PBE0-D3(BJ)/SMD//B3LYP-D4 with 12 explicit outer waters predicts that the aqueous equilibrium [Bi(C2H8N2)(H2O)5]³⁺ ⇌ [Bi(C2H8N2)(OH)(H2O)4]²⁺ + H⁺ (ligand, in any protonation state: ethylenediamine) (remark: the same calculation in ωB97M-V/SMD missed its lab check; the method's mean absolute error on like measurements is 2.2 log units) has an acidity constant pK_a at 25 °C of -0.5. r2SCAN-D4/SMD//B3LYP-D4 with no outer waters and a literature proton hydration energy predicts that the reaction [BaF(H₂O)₇]⁺ ⇌ [BaF(OH)(H₂O)₄] + 2 H₂O + H⁺ in aqueous solution (remark: the same calculation in ωB97M-V/SMD missed its lab check; the method's mean absolute error on like measurements is 4.0 log units) has an acidity constant pK_a at 25 °C of 16.3. ωB97M-V/SMD//B3LYP-D4 with no outer waters and a literature proton hydration energy gives the equilibrium [Ni(C₁₀H₁₃N₂O₈)]⁻(aq) + H₂O ⇌ [Ni(C₁₀H₁₂N₂O₈)(H₂O)]²⁻(aq) + H⁺(aq) (ligand, in any protonation state: ethylenediaminetetraacetate) (remark: this method missed its lab check; the method's mean absolute error on like measurements is 4.1 log units; a species may have a lower form) an acidity constant pK_a at 25 °C of 3.6 and a ΔG° of reaction at 25 °C of 20.5 kJ mol⁻¹. ωB97M-V/C-PCM//B3LYP-D4 with no outer waters and a literature proton hydration energy gives the protolytic equilibrium [Ba(C₂O₄)(H₂O)₈] ⇌ H⁺ + [Ba(C₂O₄)(OH)(H₂O)₆]⁻ + H₂O in aqueous medium (ligand, in any protonation state: oxalate) (remark: the same calculation in ωB97M-V/SMD missed its lab check) an acidity constant pK_a at 25 °C of 17.0. PBE0-D3(BJ)/SMD//B3LYP-D4 with 12 explicit outer waters predicts that the dissociation of [Sn(C₆H₅O₇)(H₂O)]⁻ into [Sn(C₆H₄O₇)(H₂O)]²⁻ and H⁺ in water (ligand, in any protonation state: citrate) (remark: the same calculation in ωB97M-V/SMD missed its lab check; the method's mean absolute error on like measurements is 2.2 log units) has an acidity constant pK_a at 25 °C of 2.5. LC-ωPBE-D3(BJ)/SMD//B3LYP-D4 with no outer waters and a literature proton hydration energy gives the aqueous equilibrium [Ag(C3H3O4)(H2O)2] ⇌ [Ag(C3H2O4)(H2O)2]⁻ + H⁺ (ligand, in any protonation state: malonate) (remark: the same calculation in ωB97M-V/SMD missed its lab check; the method's mean absolute error on like measurements is 4.1 log units) an acidity constant pK_a at 25 °C of 10.3. ωB97M-V/SMD//B3LYP-D4 with 12 explicit outer waters predicts that H⁺ release from aqueous [Pd(C₅H₇O₂)(H₂O)₂]⁺ to form dissolved [Pd(C₅H₇O₂)(OH)(H₂O)] (ligand, in any protonation state: acetylacetonate) (remark: this method missed its lab check; the method's mean absolute error on like measurements is 1.6 log units) has an acidity constant pK_a at 25 °C of 7.5 and a ΔG° of reaction at 25 °C of 42.6 kJ mol⁻¹. PBE0-D3(BJ)/SMD//B3LYP-D4 with 12 explicit outer waters gives the dissociation of [Ce(C₄H₄O₆)(H₂O)₆]²⁺ into [Ce(C₄H₄O₆)(OH)(H₂O)₄]⁺, H₂O and H⁺ in water (ligand, in any protonation state: L-tartrate) (remark: the same calculation in ωB97M-V/SMD missed its lab check; the method's mean absolute error on like measurements is 2.2 log units) an acidity constant pK_a at 25 °C of -0.1. r2SCAN-D4/SMD//B3LYP-D4 with 12 explicit outer waters predicts that the dissociation of [Zr(HPO₄)(H₂PO₄)(OH)(H₂O)₅] into [Zr(HPO₄)₂(OH)(H₂O)₂]⁻, H⁺ and 3 H₂O in water (ligand, in any protonation state: phosphate) (remark: the same calculation in ωB97M-V/SMD missed its lab check; the method's mean absolute error on like measurements is 2.6 log units) has an acidity constant pK_a at 25 °C of 2.2. ωB97M-V/SMD//B3LYP-D4 with 12 explicit outer waters predicts that H⁺ release from aqueous [Y(C₄H₄O₆)(H₂O)₅]⁺ to form dissolved [Y(C₄H₃O₆)(H₂O)₅] (ligand, in any protonation state: L-tartrate) (remark: this method missed its lab check; the method's mean absolute error on like measurements is 1.6 log units) has an acidity constant pK_a at 25 °C of 7.6 and a ΔG° of reaction at 25 °C of 43.6 kJ mol⁻¹. DLPNO-CCSD(T)/CBS//B3LYP-D4 plus ωB97M-V/SMD solvation with no outer waters and a literature proton hydration energy predicts that the reaction [Pd(C₂HO₄)(H₂O)₃]⁺ ⇌ [Pd(C₂O₄)(H₂O)₂] + H₂O + H⁺ in aqueous solution (ligand, in any protonation state: oxalate) (remark: the same calculation in ωB97M-V/SMD missed its lab check; the method's mean absolute error on like measurements is 4.4 log units) has an acidity constant pK_a at 25 °C of -8.6. PBE0-D3(BJ)/SMD//B3LYP-D4 with no outer waters and a literature proton hydration energy gives the reaction [Y(C₂O₄)(H₂O)₇]⁺ ⇌ [Y(C₂O₄)(OH)(H₂O)₅] + H₂O + H⁺ in aqueous solution (ligand, in any protonation state: oxalate) (remark: the same calculation in ωB97M-V/SMD missed its lab check; the method's mean absolute error on like measurements is 4.1 log units) an acidity constant pK_a at 25 °C of 7.4. r2SCAN-D4/SMD//B3LYP-D4 with no outer waters and a literature proton hydration energy predicts that the aqueous equilibrium [Ru(C2H8N2)(H2O)4]²⁺ ⇌ [Ru(C2H8N2)(OH)(H2O)3]⁺ + H⁺ (ligand, in any protonation state: ethylenediamine) (remark: the same calculation in ωB97M-V/SMD missed its lab check; the method's mean absolute error on like measurements is 4.0 log units) has an acidity constant pK_a at 25 °C of 10.6. DLPNO-CCSD(T)/CBS//B3LYP-D4 plus ωB97M-V/SMD solvation with no outer waters and a literature proton hydration energy predicts that the aqueous acid–base equilibrium [TaO(C₂HO₄)(C₂O₄)(H₂O)₂] ⇌ H⁺ + [Ta(C₂O₄)₂(OH)₂(H₂O)]⁻ (ligand, in any protonation state: oxalate) (remark: the same calculation in ωB97M-V/SMD missed its lab check; the method's mean absolute error on like measurements is 4.4 log units) has an acidity constant pK_a at 25 °C of -3.5.